Computed values

Calculations on a neutral H interstitial in CrAsSe (P213) (24-atom cell) with r2SCAN yield a cell spin magnetic moment of 23 Bohr magnetons.
With r2SCAN, we obtain for the point defect Al_Pt (site 2 of 2) in trigonal Cu₇Pt₄Rh (P-3m1, #164) (with 6.25% aluminum) a N(E) within ~0.4 eV of EF of 0.519 states/eV per atom.